DFT results

| formula | symmetry | case | functional | remark | result | measured |
|---|---|---|---|---|---|---|
| triclinic SnSi6Ge5 | #1 | - | DFT-PBEsol | - | ρ 4.584 g/cm³; mean nearest-neighbour (NN) spacing 2.429 angstrom; lattice parameter along the a axis 5.865 angstrom; b-axis length 5.876 angstrom; unit cell dimension c 6.839 angstrom; average distance from Ge to its 4 nearest neighbors 2.493 angstrom | - |
| rhombohedral Ta2GaC | #160 | - | optPBE-vdW | - | density of states within about 0.4 eV of the Fermi energy 0.329 states/eV per atom | - |
| tetragonal HfTiCu | #129 | (110) face, 8.6 Å film | HISS | - | density of states within about 0.2 eV of the Fermi energy 0.661 states/eV per atom | - |
| CsBH4 | - | film, in (001) orientation,, about 14 Å thick (on the ordered crystal's own axes), with Cl for the outermost H | HISS | - | E_vac − E_VBM 5.72 eV | - |
| monoclinic Ba2LaNbO6 | #14 | neutral missing oxygen atom (site 3 of 3), 40-atom cell | HISS | doubtful: a hybrid seldom loses a moment, so this one has probably kept a false state from its start | computed maximum gap around the Fermi energy 4.461 eV; computed energy of the lowest unoccupied state relative to the highest occupied state 0.189 eV; net μ_spin per cell 0.000 μ_B; maximum local spin moment 0.025 μ_B | - |
| monoclinic Sc4O | #15 | molybdenum dopant on a scandium site (14-fold site), 1 in 24 | DFT-HSE06 | - | density of states within about 0.4 eV of the Fermi energy 0.497 states/eV per atom; spin polarization near the Fermi level -29.00 %; net μ_spin per cell 12.1 μ_B; maximum local spin moment 0.677 μ_B | - |
| tetragonal La2Pd3AuAs4 | #115 | neutral missing arsenic atom (site 3 of 3), 30-atom cell | DFT-r2SCAN | - | mean radial shift ⟨Δr⟩ of the defect's first neighbours (negative if inward) -0.393 angstrom; largest displacement magnitude among host-lattice atoms 1.147 angstrom | - |
| InSiS3 | - | neutral silicon on the indium site in a sheet, 30-atom cell | DFT-PBEsol | doubtful | net μ_spin per cell 0.094 μ_B; maximum local spin moment 0.018 μ_B | - |
| orthorhombic Ta3Nb5P8 | #38 | tungsten dopant on a niobium site (site 3 of 4), 1 in 10 | DFT (LDA) | - | computed energy of the lowest unoccupied state relative to the highest occupied state 0.000 eV | - |
| Na2TiF6 | P-31m | neutral Li interstitial, 27-atom cell, from the pure elements | DFT-r2SCAN | - | defect formation energy -1.84 eV | - |
| Ba8AgAs5 | I-4 | - | DFT-r2SCAN | - | lattice parameter along the a axis 10.07 angstrom; unit cell dimension c 9.981 angstrom | - |
| tetragonal ZnSe | #136 | phosphorus dopant on a selenium site, 1 in 16 | DFT-PBEsol | - | ΔE_sub 1.93 eV | - |
| tetragonal HfCoSi | #129 | - | DFT-PBEsol | - | lowest optical-branch frequency at the BZ center (negative for an imaginary mode) 108.0 cm^-1 | - |
| monoclinic CuCd2GaS4 | #8 | tin dopant on a gallium site, 1 in 4 | DFT-PBEsol | doubtful: the moment doesn't fit the electron count, so bands are partly filled on this k-mesh | computed energy of the lowest unoccupied state relative to the highest occupied state 0.000 eV | - |
| NbCrMo | Imma | - | DFT-PBEsol | - | volume 15.1 Å³ per atom | - |
| hexagonal YZnSn | #194 | cadmium dopant on a tin site, 1 in 12 | DFT-r2SCAN | doubtful | ΔE_sub 1.03 eV | - |
| triclinic Au3Cu7 | #2 | - | vdW-DF-cx | - | density of states within about 0.4 eV of the Fermi energy 0.281 states/eV per atom | - |
| Ga8P3As4Sb | Pm | Se substituting for As (site 2 of 4), 1 in 8 | DFT-r2SCAN | - | lattice parameter along the a axis 6.939 angstrom; b-axis length 4.022 angstrom; unit cell dimension c 13.25 angstrom; average nearest-neighbor distance at the 4-coordinate dopant site 2.568 angstrom; per-atom volume change ΔV/V_0 1.308 % | - |
| rhombohedral TaS2 | #166 | lead dopant on a tantalum site, 1 in 8 | GAM | - | density of states within about 0.4 eV of the Fermi energy 0.470 states/eV per atom | - |
| Cd2Zn3S2Te3 | R3m | - | PET-OMat-S (machine-learned potential) | - | bulk modulus 45 GPa | - |
| orthorhombic ZrW2O8 | #31 | - | AM05 | - | computed maximum gap around the Fermi energy 3.485 eV; computed energy of the lowest unoccupied state relative to the highest occupied state 3.485 eV | ZrW2O8 (P213): band gap = 4.0 eV (powder) |
| cubic InSnBi | #216 | - | DFT-HSE06 | - | density of states within about 0.4 eV of the Fermi energy 0.337 states/eV per atom | - |
| orthorhombic Al2PAs | #21 | germanium dopant on an arsenic site (site 1 of 2), 1 in 12 | GAM | doubtful: it includes the strain energy of another functional's geometry | ΔE_sub 2.05 eV | - |
| Zr3Se4Te2 | - | ultrathin sheet | TASK | - | electron affinity χ 4.68 eV | - |